Computed values

4H-carborundum (P6₃mc, #186), (C_{Si} + N_{C}) complex, 4H polytype, charge 0, spin 1/2, on the hexagonal site of C and the quasi-cubic site of Si, about Cs symmetry, nucleus: N with 3 Si at 1.77 Å, part of the defect, 2.76 Å from the atom with the most spin | DD-PBE0 on HSE06 geometries | isotropic hyperfine parameter A_iso of ¹⁴N 8.87 MHz | ¹⁴N dipolar HFCC A_dip (A∥ = A_iso + 2A_dip) 1.06 MHz | ¹⁴N nuclear quadrupole coupling constant -2.41 MHz | N↑ − N↓ in the atom's Voronoi cell 0.022 electrons
wurtzite gallium(III) nitride (P6₃mc, #186), Wᵢ defect, spin-polarized, total moment 1 μB at charge state +3 and 2 μB at charge state +2, not the lowest-energy structure but a metastable one at charge state +2 | HSE06 + one-dimensional multiphonon theory (remark: from an extrapolated curve; depends on where the coupling is taken; such values missed their lab check badly, and real capture can be far faster) | direct multiphonon electron capture cross-section at 300 K, charge state +3 5.5e-14 cm² | direct multiphonon electron capture cross-section at 150 K, charge state +3 5.2e-14 cm² | C_n (300 K, direct multiphonon capture, defect charge q = +3 before capture) 1.4e-06 cm³/s | activation energy of the electron capture cross-section near 300 K, charge state +3 0.01 eV